DFT results

[PBE0-D3(BJ)/SMD//B3LYP-D4 with no outer waters and a literature proton hydration energy] aqueous half-reaction [Cr(H2O)6]³⁺ + e⁻ ⇌ [Cr(H2O)6]²⁺ (remark: the same calculation in ωB97M-V/SMD missed its lab check; the method's mean absolute error on like measurements is 0.38 V): standard potential E° vs. SHE = 0.38 V
[LAK ΔSCF on r2SCAN geometries] amorphous InGaZnO_x (In/Ga/Zn molar ratio 4/2/3), O atom (of a hydroxyl; neighbours In at 2.30 Å (which has 6 O), In at 2.33 Å (5 O), In at 2.33 Å (5 O); H at 0.971 Å; 0.97 Å from the defect) at interstitial H (charge -1; as a hydroxyl; nearest metals Zn at 2.5 Å, In at 2.7 Å, In at 2.7 Å, In at 2.9 Å and Ga at 3.1 Å) (remark: a learned potential made the glass; it may ionize in a larger cell; metals trap two of the electrons, and in HSE06 such forms are almost never as stable as charge +1; without the cell's charged background, about 0.2 eV higher per unit of positive charge): O 1s BE shift vs. mean O BE of the defect-free film = 1.15 eV
[r2SCAN] a-In-Zn-O (cation ratio In:Zn = 1:1), O atom (bonded to 2 In and 1 Zn; 2.67 Å from the defect) at an O vacancy (charge +2; the missing O was bonded to 2 In and 1 Zn; nearest metals In at 2.0 Å, In at 2.1 Å, Zn at 2.8 Å, Zn at 3.3 Å and Zn at 3.5 Å) (remark: such values missed their lab check; a learned potential made the glass): ¹⁷O quadrupolar coupling constant C_Q = 4.88 MHz, asymmetry parameter η of the electric field gradient tensor = 0.86
[PBEsol (partly with r2SCAN force constants) + T-matrix and Boltzmann transport] MgO, Au_Mg center, charge state +1, 2 unpaired electrons, free-carrier scattering neglected, defect concentration 1 × 10²⁰ cm⁻³ (remark: the same calculation in r2SCAN missed its lab check on dopants that give free carriers; the defect's scattering is probably a little low; leaves out scattering by the defect's spin or reorientation): κph at room temperature for a 20 nm phonon-boundary scattering length = 16.8 W/(m·K), κph at room temperature for a 100 nm phonon-boundary scattering length = 25.0 W/(m·K), κph at room temperature for a 1000 nm phonon-boundary scattering length = 31.2 W/(m·K)
[ωB97M-V/SMD//B3LYP-D4 with no outer waters] the aqueous half-reaction [Cu(OH)3(H2O)] + H2O + H⁺ + e⁻ ⇌ [Cu(OH)2(H2O)3] (remark: this method missed its lab check; the method's mean absolute error on like measurements is 0.49 V): standard potential E° vs. SHE = 2.11 V
[ωB97M-V//ωB97X-D3(BJ)] polar dissociation of an isolated TiCl3(NCO) molecule to TiCl2(NCO)⁺ and Cl⁻ by electron impact (remark: not checked against measurements): thermodynamic threshold energy at 0 K = 8.98 eV
[DD-PBE0] interstitial O in a non-crystalline In-Ga-Zn mixed oxide (In:Ga:Zn = 3:1:1 by moles of metal), mean over sites, Fermi level at the conduction band minimum, against ½O2 (remark: a learned potential made the glass; not checked against measurements, and a related check on crystals missed): formation energy at charge 0 = 0.81 eV, formation energy at charge -2 = -1.09 eV
[PBEsol on HSE06 geometries] monoclinic ZrO2, Sn_Zr center, charge +1, spin 1/2, about C1 symmetry, nucleus: Zr with 7 O at 2.04 to 2.25 Å, 2.22 Å from the atom with the most spin (remark: the isotropic part lacks core polarization): axial hyperfine parameter b of ⁹¹Zr (defined by A∥ = a + 2b) = 0.25 MHz
[PBE0-D3(BJ)//ωB97X-D3(BJ)] gas-phase ion-pair formation e⁻ + ReO2(NMe2) → ReO2⁻ + NMe2⁺ + e⁻ (remark: not checked against measurements; a ground state's spin is unsure; the ion is taken intact, though it has a lower isomer): thermodynamic threshold energy at 0 K = 10.65 eV
[transition-state theory on optB88-vdW//r2SCAN+rVV10] amorphous Si3N4 with surface densities of 4.3 NH2 and 4.3 NH per nm², trichloro(cyclopentadienyl)hafnium adsorbed on a full inhibitor layer of acetylacetone (enol) (bound by Hacac + NH2* → C5H7O2* + NH3; 3.4 per nm²), less one molecule per cell,, 1.16 nm² surface unit cell (remark: not checked against measurements; one patch of a glass that a learned potential made; the slab has a lower form; with estimated vibrations): Arrhenius activation energy for molecular desorption (250 °C) = 1.11 eV, log10 k_des (k_des in s⁻¹) for desorption of the intact molecule at 150 °C = 7.5, log10 k_des (k_des in s⁻¹) for desorption of the intact molecule at 250 °C = 10.0, log10 k_des (k_des in s⁻¹) for desorption of the intact molecule at 350 °C = 11.7
[r2SCAN+rVV10] cluster of 2 platinum atoms on the ruthenium (0001) surface with a quarter monolayer of oxygen ordered (2×2) in hcp hollow sites, lowest-energy geometry found, no chemical reaction with the support (remark: this method missed its lab check; rests on an intact structure that is metastable against reacting with the surface; the slab's magnetism may be an artefact): binding energy per atom relative to isolated adatoms (positive = bound) = 0.13 eV, energy to remove one atom from the cluster as an isolated adatom = 0.26 eV, energy per atom relative to the bulk metal = 1.09 eV, Eb/n relative to isolated gas-phase atoms (positive = bound) = 5.02 eV
[transition-state theory on ωB97M-V//r2SCAN+rVV10] amorphous Al2O3 with 7.2 OH/nm², Si3H8 adsorbed, 1.11 nm² surface unit cell (remark: not checked against measurements; includes a surface proton's move; one patch of a glass that a learned potential made; the slab has a lower form): Arrhenius activation energy for molecular desorption (250 °C) = 0.82 eV, log10 k_des (k_des in s⁻¹) for desorption of the intact molecule at 150 °C = 7.5, log10 k_des (k_des in s⁻¹) for desorption of the intact molecule at 250 °C = 9.4, log10 k_des (k_des in s⁻¹) for desorption of the intact molecule at 350 °C = 10.7, log10 k_des (k_des in s⁻¹) for desorption of the intact molecule at 450 °C = 11.5